First-principles data

With vdW-DF-cx, we obtain for IrTe2 in #10 a crystallographic density Dx of 10.36 g/cc, a formation energy ΔEcp relative to the most competing phases of 12 meV per atom and a total density of states (TDOS) at EF of 0.41 per eV per atom. In experiments on IrTe2 (P-3m1), the density is 10.3 g/cm³ (X-ray density). With PBEsol, we obtain for K3Tc4O12 in Im-3m a phonon-limited resistivity along the most conductive direction at room temperature, including spin-orbit coupling of 6.10 uOhm cm, an electrical resistivity anisotropy ratio (max/min) including spin-orbit coupling of 1.00, a phonon-limited resistivity at 77 K from the Ziman formula, including spin-orbit coupling of 0.25 uOhm cm, a temperature coefficient of the phonon-limited resistivity at room temperature with spin-orbit coupling of 0.536 % per K, a τ_Drude (300 K, SOC) of 27.8 fs and a PBEsol+SOC intraband plasma frequency of 5.37 eV. With HSE06, we obtain for Sr2(O2)F2 in #12 a calculated minimum direct energy gap of 5.31 eV and a calculated fundamental gap including spin–orbit effects of 5.01 eV. With r²SCAN, we obtain for ordered Sn0.75Ge0.25 in #122 (temperature: 300) (remark: without scattering by electrons; metallic, and in good metals electrons carry most of the heat; the lattice part leaves out scattering by electrons, so may be too high) a largest principal value of the r2SCAN BTE lattice thermal conductivity tensor at room temperature of 17.60 W/mK, a directionally averaged lattice thermal conductivity κl at room temperature for a monoisotopic composition (Peierls–Boltzmann equation, r2SCAN) of 18.03 W/mK, a κL along a at room temperature (BTE, r2SCAN) of 17.60 W/mK, a κL along b at room temperature (r2SCAN, phonon BTE) of 17.60 W/mK and a phonon thermal conductivity along the c axis at room temperature from r2SCAN Boltzmann transport calculations of 16.98 W/mK.